When Mo2VSe2Te4 in P3m1 ((0001) biaxial strain, ε = +2%) is calculated with vdW-DF2, the net moment is 0.1 μB/atom. We ran DFT (PBEsol) on FeNi9Li2 intermetallic in P4/mmm and found that its net moment is 0.6 μB/atom. When FePdNi in P-6m2 is calculated with HISS, the net moment is 1.5 μB/atom. We ran r²SCAN-L on ordered Ta0.75Nb0.25FeCoGa in P-43m (6 GPa) and found that its net moment is 0.3 μB/atom. When Lu3Fe2Co6Ni in R-3m is calculated with DFT (PBEsol), the net moment is 0.9 μB/atom. We ran AM05 on the manganese rhodium arsenide MnRhAs in P-62m (120° spin configuration) and found that its net moment is 0.0 μB/atom. We ran r2SCAN meta-GGA on Zr2TaMn3 intermetallic in P4/mmm and found that its net moment is 0.9 μB/atom. We ran WC on cobaltous oxide in F-43m (two-up, two-down spin sequence) and found that its net moment is 0.0 μB/atom. We ran DFT (PBEsol) on Cu3Au-type PtNi3 (+1.5% [110] uniaxial strain) and found that its net moment is 0.6 μB/atom. Experiment gives unstrained PtNi3 (Cu3Au type, Pm-3m) a saturation moment per atom of 0.415 μB (0 K, ordered state). We ran optB86b-vdW on Ir2CoAl2 in I4/mmm and found that its net moment is 0.4 μB/atom. When the zinc indium manganese sulfide Zn2In3MnS8 in R-3m is calculated with r2SCAN meta-GGA, the net moment is 0.3 μB/atom. We ran SCAN+rVV10 on the hafnium manganese chromium oxide HfMnCrO6 in P312 and found that its net moment is 0.6 μB/atom. When the chromium telluride Cr2Te in Cmcm is calculated with r2SCAN meta-GGA (remark: doubtful), the net moment is 0.1 μB/atom. We ran HSE06 hybrid DFT on EuCu2Al3 intermetallic in P6/mmm and found that its net moment is 1.2 μB/atom. We ran HSE06 hybrid DFT on Fe6BSi2 in P-62m ((0001) biaxial strain, ε∥ = +3%, ε⊥ = 0) and found that its net moment is 1.7 μB/atom. We ran r²SCAN+SOC on the gadolinium aluminum oxide Gd3AlO in P-4m2 (3 GPa) and found that its net moment is 0.0 μB/atom. We ran r2SCAN meta-GGA on RbIrAsO6 in P312 and found that its net moment is 0.3 μB/atom. We ran PBEsol+SOC on PuNi5 intermetallic in P6/mmm (remark: doubtful) and found that its net moment is 0.2 μB/atom. When Co2NiSn intermetallic in P4/mmm is calculated with DFT (PBEsol), the net moment is 0.5 μB/atom. When VNi7 intermetallic in Fm-3m ((001) biaxial strain, ε = +1%) is calculated with r2SCAN meta-GGA (remark: doubtful), the net moment is 0.3 μB/atom. We ran HSE06 hybrid DFT on Pd6CoAl2 in Fmmm (remark: not the ground state) and found that its net moment is 0.3 μB/atom. When ordered WVS0.5Te3.5 in P3m1 ((0001) biaxial strain, ε = -1%) is calculated with HSE06 hybrid DFT, the net moment is 0.2 μB/atom. When Mn3Ga in Pmm2 (at 4 GPa) is calculated with BEEF-vdW, the net moment is 2.3 μB/atom. Experiment gives Mn3Ga (D022, I4/mmm) at ambient pressure a saturation moment per atom of 0.26 μB. We ran DFT (PBEsol) on MnNi6In intermetallic in P4/mmm and found that its net moment is 0.6 μB/atom.